1. MgCdSi2P4 [I-4]: PET-OMat-S (machine-learned potential) formation energy -0.33 eV/atom
2. Rh-Cu compound RhCu7 [Fm-3m, no. 225]: r2SCAN density of states within about 0.2 eV of the Fermi level 0.444 states/eV per atom